Q: What does r²SCAN+SOC give for YIn2IO8 (Cmmm, #65)?
A: The valence spin splitting is 0.00 meV, the valence spin splitting coefficient α is 0.00 eV Å, the conduction spin splitting is 0.00 meV and the conduction spin splitting coefficient α is 0.00 eV Å.

Task: estimate the r²SCAN result for TiVNi6 (P-6m2, #187).
Answer: mean Bader charge (Ti) 1.46 e, mean Bader charge (V) 1.17 e and mean Bader charge (Ni) -0.44 e

Q: What does r²SCAN shifted to the HSE06 gap give for MgTcF6 (P-31c, #163)?
A: The refractive index at 589 nm (across c) is 1.57 and the refractive index at 589 nm (along c) is 1.59.

Task: estimate the r²SCAN result for YScPt4In2 (P-6m2, #187).
Answer: permittivity at 633 nm (ε1) -1.2 and permittivity at 633 nm (ε2) 12